Computed values

LAK on r2SCAN geometries predicts that an In atom (bonded to 5 O; 2.64 Å from the defect) at interstitial H (charge -1; as H on metal; nearest metals In at 1.8 Å, In at 2.0 Å, Ga at 2.1 Å, In at 2.6 Å and In at 3.5 Å) in a-InGaZnO (In:Ga:Zn = 4:2:3) (remark: such values missed their lab check, which had only other elements; a learned potential made the glass; usually not the lowest form at this charge) has a ¹¹⁵In NQCC (C_Q) of 132 MHz.
r2SCAN+rVV10 gives HfF4 adsorbed on bare TiN(100) (coverage 0.86 per nm², intact) a sum of the net atomic Bader charges over the adsorbate of -0.54 e and an adsorption-induced work function change of 0.22 eV.
LAK on r2SCAN geometries predicts that an In atom (with a share of the trapped electrons; neighbours O at 2.20 and 2.35 Å; nearest metal Zn at 3.32 Å; 3.19 Å from the defect) at interstitial H (charge -1; as a hydroxyl; nearest metals Ga at 2.5 Å, Zn at 2.5 Å, Ga at 2.9 Å, Zn at 2.9 Å and Zn at 3.2 Å) in a-InGaZnO<sub>4</sub> at a low density of 4.75 g/cm³ (remark: such values missed their lab check, which had only other elements; a learned potential made the glass; metals trap two of the electrons, and in HSE06 such forms are almost never as stable as charge +1; includes a lasting rearrangement of the glass) has a ¹¹⁵In NQCC (C_Q) of -317 MHz and a quadrupolar asymmetry of 0.83.
LDA + Kubo-Greenwood on PBEsol geometries gives randomly distributed substitutional V on Si sites in VSi<sub>2</sub> (vanadium disilicide) (P6<sub>2</sub>22) (c = 12.2/100 per lattice site, or 18% relative to Si sites only, static ions, directional average) (remark: not checked against measurements; the host has few or slow carriers, so it may be off severalfold) a residual resistivity ρ<sub>0</sub> of 200 micro-ohm cm and a residual electrical resistivity normalized by defect concentration of 16 μΩ cm per % of sites.
r2SCAN on HSE06 geometries gives the Na<sub>Ga</sub> defect in monoclinic gallium oxide (charge -1, spin 1/2, on the Ga site with 6 O at a mean 2.00 Å, about C1 symmetry, nucleus: O with 2 Ga at 1.77 to 1.78 Å and 1 Na at 2.11 Å, 3.18 Å from the atom with the most spin) (remark: the sign means little, as η is near 1) a ¹⁷O nuclear quadrupole coupling e²Qq/h of -4.81 MHz.
r²SCAN gives the asymmetric 33.6° grain boundary (-2 -13 5)/(-3 -3 2) (Σ33) in fcc Ir a distance from the center of the largest interstitial hole to the nearest nucleus of 2.22 Å.
LDA on r2SCAN+rVV10 geometries predicts that a free-standing Hf<sub>0.5</sub>Zr<sub>0.5</sub>O<sub>2</sub> slab (parent phase: polar orthorhombic Pca21, orientation: (001), cation layers: 6) (polar axis along c, alternating Hf/Zr layers, uptake of 2 HCl per 26 Å² on each face, face polarity labels taken from the as-cut slab) (remark: not checked against measurements; the film left that phase as it relaxed, and what it became depends on the search; sensitive to the arrangement of H) has a vacuum level difference between the polar faces (positive minus negative) of 0.00 eV.
r²SCAN gives an In atom (bonded to 6 O at 2.11 to 2.41 Å) in a-InZnO (In:Zn = 1:2) (pristine structure from quench run 2) (remark: such values missed their lab check, which had only other elements; a learned potential made the glass) a ¹¹⁵In NQCC (C_Q) of -218 MHz and a quadrupolar asymmetry of 0.87.
r²SCAN predicts that t-phase HfO<sub>2</sub> (space group P42/nmc) with 12.5 cation% Lu and 12.5 cation% Nb (cell and ions relaxed to zero stress, single Hf<sub>24</sub>Lu<sub>4</sub>Nb<sub>4</sub>O<sub>64</sub> SQS cell) (remark: the same calculation in r2SCAN+rVV10 missed its lab check; the tetragonal cell is distorted, and is tetragonal only on average) has an average clamped static dielectric constant of 41.1, a lowest eigenvalue of the clamped static dielectric tensor of 20.5, an intermediate principal static dielectric constant (strain-clamped) of 48.3 and a largest principal static ε<sub>r</sub> at constant strain of 54.6.
r²SCAN gives a free-standing [110] nanowire (d = 1.04 nm) of Au (gold) (Fm-3m) (14 atoms/cell, 300 K, I ∥ wire axis, site-projected within atomic spheres) a ballistic conductance projected onto the under-coordinated atoms, normalised to the total of 72.0 %.
B2GP-PLYP-D3(BJ)//ωB97X-D3(BJ) predicts that the gas-phase dissociative ionization e⁻ + α-terpinene → C7H9 (SMILES CC1=CC=[C]CC1) + iPr⁺ + 2 e⁻ (parent molecule: 1-isopropyl-4-methyl-1,3-cyclohexadiene) (remark: this method's mean absolute error is over its lab check's limit) has a reaction threshold energy from thermochemistry at 0 K of 11.58 eV.
PBEsol gives a (001) superlattice of rutile TiO2 and SiO2 (1 and 1 cation planes in turn, stress-free, space group Cmmm) (remark: not checked against measurements) a min. optical phonon freq. at Γ (12 atoms/cell, no NAC) of 72 cm^-1 and a frequency of the highest zone-center optical mode (12 atoms per cell, no LO/TO splitting) of 848 cm^-1.
RPBE on r2SCAN+rVV10 geometries gives Ti adatom on freestanding O-doped divacancy graphene with 4 O atoms substituted at the vacancy edge (remark: not checked against measurements; leaving the opening costs more) an E<sub>b</sub> for penetration through the sheet, from the landing site of 0.53 eV.
rev-vdW-DF2 predicts that ZnCl* on Zn-precovered Rh(111), 11.9 Zn nm⁻² (in-plane cell area 1.01 nm²) (remark: this method missed its lab check on clean surfaces; the surface itself rearranges) has a formation energy E<sub>f</sub> with respect to solid zinc and gaseous HCl and H<sub>2</sub> of -2.44 eV and a change in adsorption energy relative to the clean surface (positive = weaker binding) of -0.76 eV.
BEEF-vdW on rev-vdW-DF2 geometries predicts that an ordered monolayer of the thiol C4H10S (R-SH → RS* + H*, R = butyl, H* on a surface anion) on bare anatase TiO2(101) (5.17 molecules per nm², 2 per cell) (remark: this kind of calculation missed its lab check; such changes were mostly too negative; protons moved, so the layer isn't quite the equation's product) has a Φ<sub>coated</sub> − Φ<sub>uncoated</sub> (step in E<sub>vac</sub> at zero band bending) of -1.33 eV.
ωB97M-V//ωB97X-D3(BJ) predicts that the gas-phase dissociative ionization e⁻ + VO → V + O⁺ + 2 e⁻ (remark: not checked against measurements; a ground state's spin is unsure) has a reaction threshold energy from thermochemistry at 0 K of 19.84 eV.
optB88-vdW//rev-vdW-DF2 predicts that HCO* on Cl-precovered Mo(110), 8.9 Cl nm⁻² (in-plane cell area 1.12 nm²) (remark: the same calculation in rev-vdW-DF2 missed its lab check on clean surfaces) has a formation energy referenced to gas-phase CH<sub>4</sub>, H<sub>2</sub>O and H<sub>2</sub> of 1.75 eV and a change in adsorption energy relative to the clean surface (positive = weaker binding) of 1.60 eV.
PBEsol gives the band of the bend of SiH bonded to Ge and two Si (2 modes per cell) at the reacting site after the step GeH3* → GeH* + H2(g) (at two bonded surface atoms (Ge-GeH3 and Ge-H)) on otherwise H-saturated Si(110) surface (in-plane cell area of 1.3 nm²) (remark: the product may have lower forms) a mean harmonic wavenumber weighted by IR intensity of 597 cm^-1.
r²SCAN predicts that K<sub>2</sub>Ni<sub>12</sub>As<sub>7</sub> (P-6) (relaxed using the r2SCAN functional) has a ballistic conductance per unit area across the (0001) plane of 0.564 ×10¹⁵ S/m², a ballistic conductance per unit area across the (10-10) plane of 0.241 ×10¹⁵ S/m², a ballistic conductance per unit area across the (11-20) plane of 0.240 ×10¹⁵ S/m² and a ballistic conductance per unit area across the (10-11) plane of 0.520 ×10¹⁵ S/m².
r2SCAN-D4//ωB97X-D3(BJ) gives the reaction FeI<sub>2</sub>(g) + e⁻ → FeI⁺(g) + I⁻(g) + e⁻ (remark: not checked against measurements) a reaction threshold energy from thermochemistry at 0 K of 8.01 eV.
PBEsol ΔSCF on r2SCAN+rVV10 geometries predicts that a surface Hf atom (bonded to 6 O, and to N of the adsorbate; 1.1 Å below the adsorbate-free surface's top heavy atom) beside intact adsorbed SiMe3(NHSiMe3) on bare monoclinic HfO2(-111) (coverage 0.76 per nm²) (remark: its lab check passed, but had no case like this; at best metastable, as a reacted form is lower; less sure for a transition metal in a compound) has a Hf 4f7/2 core-level shift with respect to the substrate line of 0.14 eV.
PBE0-D3(BJ)/SMD//B3LYP-D4 predicts that the aqueous cleavage of the Ta-O bond of TaO(OH)2-OTaO(OH)2 (a cluster model of Ta2O5) by two HF (3 further explicit waters, etchant at 1 mol/L, its parts already together, a path on which the metal first binds the new group) (remark: this method missed its lab check; the change with temperature is unreliable; the metal has fewer neighbors than in many solids, so may react far more easily than its film; the metal may hold too few waters; ωB97M-V's barriers on metals are below measured ones; forms with a further bridge, which can be much lower, were left out) has a common logarithm of the transition-state theory (TST) rate per bond per second with 1 molar pre-associated etchant at 80 °C of 2.6.
rev-vdW-DF2 predicts that the reaction Ni(acac)* → Ni* + acac* on Ni/Si-terminated NiSi(111) (acac: acetylacetonate) (remark: this method puts whole depositions too far uphill) has a reaction energy E<sub>rxn</sub>, non-interacting separate adsorbates of -0.37 eV.
harmonic transition-state theory on rev-vdW-DF2 predicts that the dissociation of adsorbed Mo(NH<sub>2</sub>)Br into adsorbed Mo(NH)Br and H on Mo/N-terminated β-Mo<sub>2</sub>N(001) (remark: this method missed its lab check on barriers) has a base-10 logarithm of the per-site reverse rate constant in s⁻¹ at 300 °C and unit coverages of 1.8.